With MACE-MPA-0 (machine-learned potential), we obtain for a neutral vacancy on the W sublattice (next to 3 Se and 3 Te) in W3MoSe5Te3 (P1, no. 1) (pure-element reservoirs, 24-atom supercell) (remark: doubtful: it includes the strain energy of another functional's geometry) a formation energy of 2.58 eV. With GGA-PBEsol, we obtain for a neutral N vacancy (site 5 of 5) in GaAl5N5P (Cm) (36-atom cell, from the pure elements) a formation energy of 4.89 eV. With GGA-PBEsol, we obtain for a neutral Te antisite on the Au site in K5AuO2Te (P4/mmm, no. 123) (pure-element reservoirs, 36-atom supercell) a formation energy of 0.01 eV. With PET-OMat-S+D3(BJ) (machine-learned potential), we obtain for a neutral vacancy on the Al sublattice in Al2Se5 (C2/m, no. 12) (42-atom supercell, Se-rich conditions) (remark: doubtful: the cell's symmetry or starting geometry may have kept it from a lower structure) a formation energy of 1.76 eV. Calculations on a neutral Zr vacancy (site 1 of 3) in Zr5TaZn4 (P4/mmm) (40-atom cell, from the pure elements) with GGA-PBEsol yield a formation energy of 2.29 eV. With r²SCAN, we obtain for a neutral native P interstitial in Al3PAsSb (C222_1, no. 20) (pure-element reservoirs, 24-atom supercell) a formation energy of 2.79 eV. Calculations on a neutral Hf-on-Ru antisite in Hf2MoRu (P4/mmm) (32-atom cell, from the pure elements) with MACE-MPA-0 (machine-learned potential) yield a formation energy of 2.09 eV. With HSE, we obtain for a neutral vacancy on the Se sublattice in Pb3SnS2Se2 (Cmmm, no. 65) (pure-element reservoirs, 32-atom supercell) (remark: doubtful: it includes the strain energy of another functional's geometry) a formation energy of 2.24 eV. Calculations on a neutral interstitial O atom in Pt2BiSb (P-6m2, no. 187) (pure-element reservoirs, 32-atom supercell) with MS-PBEl (remark: doubtful: it includes the strain energy of another functional's geometry) yield a formation energy of 0.27 eV. Calculations on a neutral Co antisite on the In site in CoNiInSb (Pmma, no. 51) (pure-element reservoirs, 32-atom supercell) with GGA-PBEsol yield a formation energy of 1.70 eV. Calculations on a neutral vacancy on the Sr sublattice in Sr2Pt3AgAl4 (P-4m2, no. 115) (pure-element reservoirs, 30-atom supercell) with HSE (remark: doubtful: it includes the strain energy of another functional's geometry) yield a formation energy of 3.05 eV. Calculations on a neutral Ti antisite on the Si site (next to 1 Ni, 3 Si and 3 Ti) in Ti2CoNi2Si10 (R-3m, no. 166) (pure-element reservoirs, 45-atom supercell) with PET-OMat-S (machine-learned potential) yield a formation energy of 1.28 eV. With SevenNet-l3i5 (machine-learned potential), we obtain for a neutral B vacancy in KBO2 (R-3c) (48-atom cell, from the pure elements) a formation energy of 8.46 eV. Calculations on a neutral vacancy on the In sublattice in In3Al3PAs5 (R3, no. 146) (pure-element reservoirs, 24-atom supercell) with GGA-PBEsol yield a formation energy of 3.40 eV. With r2SCAN+D3(BJ), we obtain for a neutral vacancy on the O sublattice (next to 1 Mg and 1 Ta) in Ba3MgTaNbO9 (P3m1, no. 156) (pure-element reservoirs, 30-atom supercell) (remark: doubtful: it includes the strain energy of another functional's geometry) a formation energy of 6.94 eV. With HSE, we obtain for a neutral Mg-on-Au antisite in Mg7Au2In (I4/mmm) (50-atom cell, from the pure elements) (remark: doubtful: it includes the strain energy of another functional's geometry) a formation energy of 2.38 eV. With HSE, we obtain for a neutral vacancy on the Sr sublattice in Sr2CaZn9 (C2/m, no. 12) (pure-element reservoirs, 36-atom supercell) (remark: doubtful: it includes the strain energy of another functional's geometry) a formation energy of 1.22 eV. Calculations on a neutral Cr-on-P antisite (9-fold site) in UCr6P4 (P-6m2) (33-atom cell, from the pure elements) with r²SCAN yield a formation energy of 3.02 eV. With r2SCAN+SOC, we obtain for a neutral Si interstitial in SnSi15 (P3m1) (64-atom cell, Si-rich) (remark: doubtful: it includes the strain energy of another functional's geometry) a formation energy of 2.96 eV. With r²SCAN, we obtain for a neutral native Sb interstitial in In4Al2As5Sb (P3m1, no. 156) (pure-element reservoirs, 36-atom supercell) (remark: doubtful: the cell, or its vacuum, may be too small for this result) a formation energy of 3.39 eV. With SevenNet-0 (machine-learned potential), we obtain for a neutral vacancy on the Ga sublattice (3-fold site) in Sr6Ga5N (R-3c, no. 167) (pure-element reservoirs, 24-atom supercell) a formation energy of 1.08 eV. With TM, we obtain for a neutral Sc vacancy in MgSc2Au (P4/mmm) (32-atom cell, from the pure elements) (remark: doubtful: it includes the strain energy of another functional's geometry) a formation energy of 1.84 eV. With HSE, we obtain for a neutral vacancy on the Ag sublattice in Ag2ZnSiTe4 (I-42m, no. 121) (pure-element reservoirs, 32-atom supercell) (remark: doubtful: it includes the strain energy of another functional's geometry) a formation energy of 0.82 eV. With GGA-PBEsol, we obtain for a neutral Bi antisite on the S site in AuBiOS (Cmme, no. 67) (pure-element reservoirs, 32-atom supercell) (remark: doubtful: the cell's symmetry or starting geometry may have kept it from a lower structure) a formation energy of 2.24 eV.